K2PbAs2 in Ibam / GGA-PBEsol / volume 34.9 Å³/atom
La2Pd4In3Si in P-4m2 / r2SCAN+SOC / volume 21.8 Å³/atom
Ir5Pd in Cmmm / GGA-PBEsol / density of states within about 0.2 eV of the Fermi level 1.075 states/eV per atom
HfZrTaO6 in Cmmm / AM05 (remark: doubtful: it includes the strain energy of another functional's geometry) / energy relative to the I4mm order 7.484 meV/atom
Ti3Re8Al in P3m1 / rSCAN (remark: doubtful: the average over energy may be far from the value at the Fermi level itself, and can even change the other way) / density of states within about 0.4 eV of the Fermi level 0.761 states/eV per atom
LaPdInGa2 in Imm2 / PET-OMat-S (machine-learned potential) (remark: without LO-TO splitting) / top optical phonon 223 cm-1
PbCd2S3 in P3m1 / r²SCAN / volume 28.4 Å³/atom
C12H10CuN12 in P-1, +1.5% biaxial strain in the (001) plane / r2SCAN+D3(BJ) / lattice constant a 6.347 Å / lattice constant b 7.200 Å / lattice constant c 9.100 Å / density 1.729 g/cm³ / mean distance to the nearest neighbour 1.169 Å / shortest distance from H to its first shell of neighbours 1.009 Å
Cd3Pb2Se5 in Imm2 / vdW-DF-cx (remark: doubtful: it relaxed to a cell whose proportions differ from the given one's by over 8%) / computed smallest direct gap 1.702 eV
PdCuSn4 in P4/mmm, uniaxial strain ∥ [001]: +0.75% / r²SCAN / volume 22.4 Å³/atom
Pb3HgS4 in P4/mmm / r2SCAN+rVV10 (remark: doubtful: it includes the strain energy of another functional's geometry) / energy of formation -0.54 eV/atom
LaErCu2Si2 in P-3m1 / GGA-PBEsol / density of states within about 0.2 eV of the Fermi level 1.464 states/eV per atom / spin polarisation near the Fermi level -80.53 % / largest spin moment on one atom 2.614 μB
Fe7Mn3PdNi3 in P4mm / GGA-PBEsol (remark: doubtful) / bulk modulus 206 GPa
TaRh3B in Pm-3m / GGA-PBEsol / bulk modulus 268 GPa
Zn2GePbAs4 in I-42m / GGA-PBEsol / density of states within about 0.2 eV of the Fermi level 0.089 states/eV per atom
BaFePtO6 in P-31c, alternating spin-up and spin-down (0001) planes / MN12-SX (remark: doubtful) / net moment 0.00 μB/atom
B4P3As in I-42m / GFN1-xTB (tight binding) / volume 12.2 Å³/atom
Ti6O in P-31m, uniaxial strain ∥ [0001]: +1% / WC / density of states within about 0.2 eV of the Fermi level 0.793 states/eV per atom
TaWMoN3 in R3 / MACE-MPA-0 (machine-learned potential) / elastic constant C44 175.8 GPa / Poisson's ratio (Hill average) 0.313 / longitudinal speed of sound in a polycrystal 7.065 km/s / transverse speed of sound in a polycrystal 3.687 km/s / elastic Debye temperature 564.0 K
MnRhCl6 in C2, magnetic configuration: parallel / r2SCAN+rVV10 / net moment 0.50 μB/atom
Sc3AlO6 in R3, pressurized to 9 GPa / r²SCAN / lattice constant a 5.152 Å / lattice constant c 13.58 Å / density 4.117 g/cm³ / mean distance to the nearest neighbour 1.945 Å / mean distance from the Sc site to its 6 nearest neighbours 2.104 Å
Mg2Pt4AlGa3 in Fmm2 / r²SCAN / density of states within about 0.4 eV of the Fermi level 0.337 states/eV per atom
In5SbTe9 in P31m / HSE06+D3(BJ) / computed band gap 0.00 eV
MoRu2Co in Pmm2 / SevenNet-l3i5 (machine-learned potential) / volume 13.6 Å³/atom